Calculated properties

Calculations on CdI2-type titanium ditelluride (+1.2% uniaxial strain along [1-100]) with DFT-LDA yield a density of states within about 0.2 eV of the Fermi level of 0.457 states/eV per atom, a mean Fermi velocity of 4.435 10⁵ m/s, an energy relative to the unstrained cell of 0.938 meV/atom and a uniaxial stress, positive in tension of 0.960 GPa.
Calculations on CaS₆SrW₂ (P4/mmm) with MS2 (remark: doubtful) yield a density of states within about 0.2 eV of the Fermi level of 0.306 states/eV per atom.
In the lab, CrSb2 (Pnnm) shows an ordered moment of 1.94 μB (marcasite/loellingite type, for Cr, 4 K, neutron diffraction). Calculations on marcasite chromium diantimonide with DFT (PBE) yield a density of states within about 0.2 eV of the Fermi level of 0.541 states/eV per atom, a spin polarisation near the Fermi level of -92.44 % and a largest spin moment on one atom of 1.896 μB.
With DFT (PBE), we obtain for Ni₃PdSi₄ (Pm) (-1% biaxial strain in the (100) plane) a density of states within about 0.2 eV of the Fermi level of 0.309 states/eV per atom and a mean in-plane stress, positive in tension of -1.914 GPa.
With r²SCAN+rVV10, we obtain for CuPRh (P6̄2m) a density of states within about 0.2 eV of the Fermi level of 0.602 states/eV per atom.
With DFT (PBE), we obtain for Al₂NiTi (I4/mmm) a density of states within about 0.2 eV of the Fermi level of 1.039 states/eV per atom, a mean Fermi velocity of 2.260 10⁵ m/s, a spin polarisation near the Fermi level of 13.40 % and a largest spin moment on one atom of 0.655 μB.
Calculations on Cd₂SeTe (P6̄m2) with DFT (r2SCAN) yield a density of states within about 0.2 eV of the Fermi level of 0.087 states/eV per atom.
With DFT (PBE), we obtain for potassium tetrafluoropalladate(II) (K₂PdF₄) (I4/mmm) a density of states within about 0.2 eV of the Fermi level of 0.245 states/eV per atom.
Calculations on HgY (Pm3̄m) with DFT (r2SCAN) yield a density of states within about 0.2 eV of the Fermi level of 0.710 states/eV per atom and a mean Fermi velocity of 5.189 10⁵ m/s.
Experimentally, unstrained Cr3Se4 (C2/m) has an ordered moment of 3 μB (for Cr, 4.2 K, Cr II site). With DFT-LDA, we obtain for monoclinic Cr₃Se₄ (+2% uniaxial strain along [010]) a density of states within about 0.2 eV of the Fermi level of 0.419 states/eV per atom, a spin polarisation near the Fermi level of 52.07 %, a largest spin moment on one atom of 3.084 μB, an energy relative to the unstrained cell of 2.400 meV/atom and a uniaxial stress, positive in tension of 2.098 GPa.
Calculations on HfN₄NbTa₂ (P6̄m2) (+3.6% biaxial strain in the (0001) plane) with DFT (PBEsol) yield a density of states within about 0.2 eV of the Fermi level of 0.310 states/eV per atom, an energy relative to the unstrained cell of 57.92 meV/atom and a mean in-plane stress, positive in tension of 22.45 GPa.
With DFT (PBEsol), we obtain for HgPbSeTe (R3m) a density of states within about 0.2 eV of the Fermi level of 0.281 states/eV per atom and a mean Fermi velocity of 5.970 10⁵ m/s.
Calculations on NbO₆Sr₂Ti (P4/mmm) (+1.6% biaxial strain in the (100) plane) with DFT (r2SCAN) yield a density of states within about 0.2 eV of the Fermi level of 0.212 states/eV per atom.
Calculations on technetium dioxide (TcO₂) (Fm3̄m) with optB86b-vdW yield a density of states within about 0.2 eV of the Fermi level of 1.296 states/eV per atom, a mean Fermi velocity of 1.723 10⁵ m/s and an energy relative to the P21/c structure of 306.1 meV/atom.
Calculations on BrSbZn₂ (R3̄m) with DFT (r2SCAN) yield a density of states within about 0.2 eV of the Fermi level of 0.238 states/eV per atom and a mean Fermi velocity of 8.193 10⁵ m/s.
With DFT (PBE), we obtain for AsGaPTl (P3m1) (-1% uniaxial strain along [0001]) (remark: doubtful) a density of states within about 0.2 eV of the Fermi level of 0.040 states/eV per atom.
With DFT (PBEsol), we obtain for cubic Laves phase HfMo₂ a density of states within about 0.2 eV of the Fermi level of 0.522 states/eV per atom.
Calculations on ZrRuGe2Si2 (C2) (-1% uniaxial strain along [010]) with DFT (PBEsol) (remark: doubtful: the average over energy may be far from the value at the Fermi level itself, and can even change the other way) yield a density of states within about 0.2 eV of the Fermi level of 0.236 states/eV per atom.
Calculations on GeNi₂Si (P2₁/m) (+1.6% biaxial strain in the (100) plane) with RPBE yield a density of states within about 0.2 eV of the Fermi level of 0.359 states/eV per atom and a mean in-plane stress, positive in tension of 2.989 GPa.
Calculations on NiCu4Al2 (R3m) (+0.75% biaxial strain in the (0001) plane) with DFT (PBEsol) yield a density of states within about 0.2 eV of the Fermi level of 0.396 states/eV per atom.
With optB88-vdW, we obtain for Ge₂Si (I4/mmm) (remark: doubtful) a density of states within about 0.2 eV of the Fermi level of 0.479 states/eV per atom.
With DFT (PBEsol), we obtain for tin (Sn) (P6₃/mmc) a density of states within about 0.2 eV of the Fermi level of 0.047 states/eV per atom and an energy relative to the diamond structure of 6.11 meV/atom.
With DFT-LDA, we obtain for TaMoSSe3 (P3m1) a density of states within about 0.2 eV of the Fermi level of 0.452 states/eV per atom.
With optB88-vdW, we obtain for AsLi₂NPb (P4/mmm) (+1% biaxial strain in the (001) plane) a density of states within about 0.2 eV of the Fermi level of 0.668 states/eV per atom, an energy relative to the unstrained cell of 1.468 meV/atom and a mean in-plane stress, positive in tension of 1.352 GPa.